First-principles data

crystal	symmetry	case	method	result
TaV3Cu2	Amm2	-	DFT (r2SCAN)	average volume per atom 14 A^3/atom
HfZrInAl	P4mm	germanium incorporated on the aluminum sublattice (Ge_Al), 1 of 8 replaced	DFT (r2SCAN)	substitutional energy -0.2 eV